HfZrMoN3 (hafnium zirconium molybdenum nitride) (space group P3m1, No. 156), (0001) biaxial strain, ε = -1.2%
functional: optB88-vdW
N(E) within ~0.4 eV of EF: 0.407 states/eV per atom

PtNi7Ge7Si (space group Cm, No. 8), +1.6% biaxial strain in (001), no Poisson relaxation
functional: DFT-PBEsol
N(E) within ~0.4 eV of EF: 0.329 states/eV per atom
elastic strain energy: 6.934 meV/atom
mean in-plane stress (negative in compression): 4.853 GPa